DFT results

Zr7C3N4 (#12); MACE-MPA-0 (machine-learned potential); softest optical mode frequency at q = 0 (negative if unstable) 125.9 cm^-1
InGaSe2, sheet, on the lattice of InGaS2; LAK; theoretical E_gap 2.28 eV